Calculated properties

crystal; symmetry; case; theory; remark; result
ordered In0.25Ga0.75As0.25Sb0.75(010) slab; Cm, #8; 8.3 Å film; PET-MAD-S 1.6 (machine-learned potential); -; surface energy σ 0.37 J m-2
Ti3Co2Al3; P-62m; -; EAM (force field); doubtful: it relaxed to a cell whose proportions differ from the given one's by over 8%; mean atomic volume 16.3 A^3/atom
ordered ScHf0.5Zr1.5Zn3; I4mm, #107; -; PET-MAD-S 1.6 (machine-learned potential); -; ΔHf -0.34 eV/atom
ScHfMo4; F-43m; neutral Hf-on-Sc antisite, 24-atom cell, from the pure elements; DFT (r2SCAN); -; E_f -0.56 eV
Au6AgSn8; R-3, #148; -; PET-OMat-S (machine-learned potential); -; "modulus of rigidity (Hill average) 6.32 GPa; Hill-averaged Young's modulus 18.34 GPa; C11 72.81 GPa; C12 62.53 GPa; C13 54.35 GPa; C33 72.55 GPa"
In8Te4Se3S; Pm; neutral In vacancy (site 6 of 8), 32-atom cell; r2SCAN+D3(BJ); -; "average outward relaxation of the first-neighbor shell around the defect 0.087 Å; greatest distance moved by any host atom 0.821 Å"
RuIr; I41/amd; -; DFT (r2SCAN); -; "lattice constant a 3.820 Å; lattice parameter c 7.633 Å"
scandium monotelluride (ScTe); P63/mmc, #194; S_Te defect (site 2 of 2), 6.25% S; optB88-vdW; doubtful: the average over energy may be far from the value at the Fermi level itself, and can even change the other way; electronic DOS in a window of about ±0.4 eV centered on the Fermi energy 0.731 states/eV per atom
AgAl; P63/m, #176; -; DFT (LDA); -; theoretical band-gap energy 0.00 eV
Ba2TiSe4; -; (100)-oriented slab, about 7 Å thick (on the ordered crystal's own axes); hybrid DFT (HSE06); -; theoretical Eg (direct) 0.673 eV
BaPdP; P-6m2, #187; V_P× defect, 24-atom cell; DFT (r2SCAN); doubtful; electronic DOS in a window of about ±0.4 eV centered on the Fermi energy 0.398 states/eV per atom
V5Pd7; C2/m; (100) surface, 4.1 Å film; DFT (r2SCAN); doubtful: the cells may be in different spin or electronic states, so their differences needn't come from the stated change; work function Φ 4.29 eV